DFT results

Formula & Space group & System & Method & Remark & Result \\
\hline
full-Heusler TiRu2Al & - & - & PBEsol & - & density of states within about 0.2 eV of the Fermi energy 0.878 states/eV per atom; mean Fermi speed 3.383 10⁵ m/s; arithmetic mean of the Voigt and Reuss shear moduli 100.5 GPa; VRH-averaged elastic modulus E 263.0 GPa; single-crystal elastic constant C11 359.6 GPa; single-crystal elastic constant C12 163.0 GPa \\
PbZn2N2 & P2/m & - & r2SCAN+D3(BJ) & - & density of states within about 0.2 eV of the Fermi energy 0.175 states/eV per atom \\
TaNb3N4 & R-3m & at 4.5 GPa & r2SCAN & - & density of states within about 0.2 eV of the Fermi energy 0.429 states/eV per atom \\
Pd2NiGe2Si & P-4m2, no. 115 & -3.6% equibiaxial strain in (001), other strain components zero & PBE & - & density of states within about 0.2 eV of the Fermi energy 0.277 states/eV per atom \\
SnAs & Fm-3m, no. 225 & fixed SnSb cell & r2SCAN & - & density of states within about 0.2 eV of the Fermi energy 0.412 states/eV per atom; mean Fermi speed 12.36 10⁵ m/s; arithmetic mean of the Voigt and Reuss shear moduli 23.94 GPa; VRH-averaged elastic modulus E 54.02 GPa; single-crystal elastic constant C11 52.67 GPa; single-crystal elastic constant C12 9.98 GPa \\
PtPb & P63/mmc & - & WC & - & density of states within about 0.2 eV of the Fermi energy 0.488 states/eV per atom; mean Fermi speed 7.929 10⁵ m/s \\
HfZrNi2Si4 & Pm, no. 6 & biaxially strained by +1.5% in the (001) plane & PBE & - & density of states within about 0.2 eV of the Fermi energy 0.309 states/eV per atom \\
CuAl3 & Pm-3m, no. 221 & - & PBE & - & density of states within about 0.2 eV of the Fermi energy 0.352 states/eV per atom; arithmetic mean of the Voigt and Reuss shear moduli 37.79 GPa; VRH-averaged elastic modulus E 99.95 GPa; Voigt-Reuss-Hill Poisson ratio ν_VRH 0.322; polycrystalline longitudinal sound velocity 6.043 km s⁻¹; v_t (polycrystal) 3.094 km s⁻¹ \\
RbCd4As3 & R-3m & +2% biaxial strain in the (0001) plane & PBE & doubtful & density of states within about 0.2 eV of the Fermi energy 0.048 states/eV per atom \\
Pt3NiGe2Si2 & Pm, no. 6 & - & PBE & - & density of states within about 0.2 eV of the Fermi energy 0.302 states/eV per atom \\
LiSc2Ga2 & P4/mbm & - & PBE & - & density of states within about 0.2 eV of the Fermi energy 0.750 states/eV per atom \\
TiCoNi2Ge4 & Pm, no. 6 & - & WC & - & density of states within about 0.2 eV of the Fermi energy 0.661 states/eV per atom \\
Pb2BiTaO6 & P4/mmm & at 3 GPa & PBE & - & density of states within about 0.2 eV of the Fermi energy 0.180 states/eV per atom \\
1T-TaSe2 & - & at 2 GPa & LDA (VWN) & - & density of states within about 0.2 eV of the Fermi energy 0.471 states/eV per atom; mean Fermi speed 5.994 10⁵ m/s \\
PtPd2NiSi2 & P-4m2, no. 115 & +1.5% equibiaxial strain in (100), other strain components zero & PBEsol & - & density of states within about 0.2 eV of the Fermi energy 0.546 states/eV per atom; strain energy per atom 8.163 meV per atom; mean biaxial stress (tension positive) 5.769 GPa \\
Sr2MnVO6 & P4/mmm, no. 123 & - & PBEsol & - & density of states within about 0.2 eV of the Fermi energy 0.205 states/eV per atom; spin polarization P close to the Fermi level -25.15 %; maximum local spin moment 2.687 μ_B \\
AuTe2I & Pmma, no. 51 & -3% equibiaxial strain in (001), other strain components zero & PBE & doubtful & density of states within about 0.2 eV of the Fermi energy 0.143 states/eV per atom \\
rock-salt YSe & - & biaxially strained by -2% in the (001) plane & PBE & - & density of states within about 0.2 eV of the Fermi energy 0.494 states/eV per atom; mean Fermi speed 8.326 10⁵ m/s; strain energy per atom 13.39 meV per atom; mean biaxial stress (tension positive) -4.716 GPa \\
PbCuOS & Pmmm, no. 47 & - & LDA & - & density of states within about 0.2 eV of the Fermi energy 0.383 states/eV per atom; mean Fermi speed 4.878 10⁵ m/s \\
Hf2TiNb2N5 & I4mm, no. 107 & - & WC & - & density of states within about 0.2 eV of the Fermi energy 0.366 states/eV per atom \\
LaNi2Ge2 & I4/mmm, no. 139 & at 8 GPa & revPBE & - & density of states within about 0.2 eV of the Fermi energy 0.751 states/eV per atom \\
Ta2CoCu & Amm2 & - & PBEsol & - & density of states within about 0.2 eV of the Fermi energy 0.974 states/eV per atom; mean Fermi speed 1.889 10⁵ m/s \\
Ti2SeS & Imm2, no. 44 & biaxially strained by -1.5% in the (100) plane & PBEsol & doubtful & density of states within about 0.2 eV of the Fermi energy 0.210 states/eV per atom \\
rock-salt TmP & - & - & PBEsol & doubtful: the cells may be in different spin or electronic states, so their differences needn't come from the stated change & density of states within about 0.2 eV of the Fermi energy 4.441 states/eV per atom; mean Fermi speed 0.807 10⁵ m/s; spin polarization P close to the Fermi level -89.07 %; maximum local spin moment 1.536 μ_B \\
Ba4TlCdSn2 & R-3m, no. 166 & - & LDA & - & density of states within about 0.2 eV of the Fermi energy 0.734 states/eV per atom \\
Sn6PbSi3 & Cm & -4.5% uniaxial strain along [100], other dimensions held & PBE & - & density of states within about 0.2 eV of the Fermi energy 0.040 states/eV per atom \\
GaBNSb & P3m1, no. 156 & - & PBEsol & - & density of states within about 0.2 eV of the Fermi energy 0.146 states/eV per atom \\
anti-CdI2-type Ti2O & P-3m1, no. 164 & -4.5% equibiaxial strain in (0001), other strain components zero & PBEsol & - & density of states within about 0.2 eV of the Fermi energy 0.347 states/eV per atom \\
TaW7 & P2/m, no. 10 & ε_[001] = -0.75%, uniaxial & PBEsol & - & density of states within about 0.2 eV of the Fermi energy 0.400 states/eV per atom; strain energy per atom 1.373 meV per atom; uniaxial stress (tension positive) -3.060 GPa \\
B2 RhAl & - & - & RPBE & - & density of states within about 0.2 eV of the Fermi energy 0.289 states/eV per atom \\
HfN & P63/mmc, no. 194 & - & r2SCAN & - & density of states within about 0.2 eV of the Fermi energy 0.243 states/eV per atom \\
TaW4Nb3 & Cmmm & +6.75% shear strain between [001] and [010] & r2SCAN & - & density of states within about 0.2 eV of the Fermi energy 0.674 states/eV per atom; strain energy per atom 25.25 meV per atom; stress in shear 7.048 GPa \\